Simulation summary

YNiP [P-6m2] was studied in DFT-r2SCAN, where its width of the hyperbolic range of photon energy equals 0.00 eV, its chroma C* equals 23, its lightness L* equals 71, its redness a* equals 6, its yellowness b* equals 22 and its least plasma energy over polarisations equals 3.67 eV.
Within r²SCAN+rVV10, Mg₂SbN [P6₃/mmc] is found to have a width of the hyperbolic range of photon energy of 1.43 eV, a chroma C* of 12, a lightness L* of 78, a redness a* of -6, a yellowness b* of 10 and a least plasma energy over polarisations of 0.12 eV.
Within DFT-r2SCAN, PtSn₄ [Ccce] is found to have a width of the hyperbolic range of photon energy of 0.00 eV, a chroma C* of 1, a lightness L* of 85, a redness a* of 0.00, a yellowness b* of -1 and a least plasma energy over polarisations of 3.66 eV.
Within DFT-r2SCAN, Mg₆PtAl₂ [P6̄2m] is found to have a width of the hyperbolic range of photon energy of 0.00 eV, a chroma C* of 1, a lightness L* of 91, a redness a* of 0.00, a yellowness b* of 0.00 and a least plasma energy over polarisations of 4.62 eV.
Within DFT-r2SCAN, LiTlSb [F4̄3m] is found to have a width of the hyperbolic range of photon energy of 0.00 eV, a chroma C* of 12, a lightness L* of 80, a redness a* of -7, a yellowness b* of -10 and a least plasma energy over polarisations of 6.66 eV.
Within DFT-r2SCAN, YMgNi [Cmcm] is found to have a width of the hyperbolic range of photon energy of 0.00 eV, a chroma C* of 2, a lightness L* of 84, a redness a* of 1, a yellowness b* of 2 and a least plasma energy over polarisations of 3.85 eV.
MgHfRh2 [Fm-3m] was studied in DFT-r2SCAN, where its width of the hyperbolic range of photon energy equals 0.00 eV, its chroma C* equals 21, its lightness L* equals 69, its redness a* equals 20, its yellowness b* equals -4 and its least plasma energy over polarisations equals 3.16 eV.
Within DFT-r2SCAN, 1T-NbSe₂ is found to have a width of the hyperbolic range of photon energy of 0.28 eV, a chroma C* of 17, a lightness L* of 61, a redness a* of 12, a yellowness b* of 12 and a least plasma energy over polarisations of 2.04 eV.
LiZnGa [P63/mmc] was studied in DFT-r2SCAN, where its width of the hyperbolic range of photon energy equals 0.00 eV, its chroma C* equals 3, its lightness L* equals 84, its redness a* equals 2, its yellowness b* equals -2 and its least plasma energy over polarisations equals 6.43 eV.
Within DFT-r2SCAN, YRe₂AlC [Cmcm] is found to have a width of the hyperbolic range of photon energy of 0.00 eV, a chroma C* of 7, a lightness L* of 76, a redness a* of 4, a yellowness b* of 5 and a least plasma energy over polarisations of 3.17 eV.
YMgPdSn [F4̄3m] was studied in DFT-r2SCAN, where its width of the hyperbolic range of photon energy equals 0.00 eV, its chroma C* equals 18, its lightness L* equals 80, its redness a* equals -7, its yellowness b* equals 16 and its least plasma energy over polarisations equals 4.94 eV.
Within DFT-r2SCAN, NiS [R3m] is found to have a width of the hyperbolic range of photon energy of 0.00 eV, a chroma C* of 5, a lightness L* of 80, a redness a* of 0.00, a yellowness b* of 5 and a least plasma energy over polarisations of 1.88 eV.